Simulation summary

EuCdSn (P63mc)
functional: HISS
net magnetization: 2.34 μ_B/atom

Sr2Pt4CuAl3 (#115)
functional: r²SCAN+rVV10
density of states within about 0.4 eV of the Fermi energy: 0.426 states/eV per atom